Simulation summary

crystal & symmetry & system & method & remark & result \\
\hline
rhombohedral Ag$_2$ZrWO$_6$ & R3, No. 146 & - & r2SCAN & - & CBM effective mass 1.30 m0 \\
monoclinic C$_8$H$_{10}$N$_2$ & P2$_1$/c, No. 14 & pressure: 6 GPa & rVV10 & doubtful: the cell isn't fully relaxed & CBM effective mass 1.37 m0 \\
PbSnBeSe3 & I4mm & - & BEEF-vdW & - & mean atomic volume 26.7 Å³ per atom \\
hexagonal BaGe$_3$O$_4$ & P$\bar{6}$2c, No. 190 & - & r2SCAN & - & mean atomic volume 17.0 Å³ per atom \\
Bi3InS6 & R-3m & R-3m order with 0% unlike pairs & PBEsol+D3(BJ) & doubtful: it includes the strain energy of another functional's geometry & total-energy difference E − E(ordered R3m) 6.337 meV/atom \\
tetragonal MgCdZn$_2$S$_4$ & I$\bar{4}$2m, No. 121 & - & HSE06 & - & unit-cell edge length a 5.575 Å; length of lattice vector c 11.28 Å; density ρ 3.748 g cm⁻³; average nearest-neighbor distance 2.396 Å; shortest S–X distance (X in the first shell) 2.367 Å; longest S bond length in the first coordination shell 2.532 Å \\
cubic WCo$_{12}$ & Im$\bar{3}$, No. 204 & - & PBEsol & - & mean atomic volume 11.2 Å³ per atom \\
orthorhombic In$_2$BiSe & Cmmm, No. 65 & - & vdW-DF3-opt1 & - & density of states within about 0.4 eV of the Fermi energy 0.360 states/eV per atom \\